With LAK on r²SCAN geometries, we obtain for an O atom (neighbours Zn at 2.03 Å (which has 4 O), Ga at 2.04 Å (5 O), In at 2.13 Å (4 O), Ga at 2.30 Å (4 O); 2.44 Å from the defect) at an O vacancy (charge +1; the missing O was bonded to 1 Ga and 2 Zn; nearest metals Ga at 1.5 Å, Zn at 2.0 Å, Zn at 2.0 Å, Ga at 2.9 Å and Ga at 3.0 Å) in amorphous InGaZnO4 (cooled at 3 K/ps) (remark: not checked against measurements; a learned potential made the glass; this form is never the stable one in HSE06) an isotropic ¹⁷O hyperfine coupling of -80.0 MHz, a principal ¹⁷O hyperfine value (smallest in size) of -69.0 MHz, a principal ¹⁷O hyperfine value (middle in size) of -69.0 MHz and a principal ¹⁷O hyperfine value (largest in size) of -103 MHz.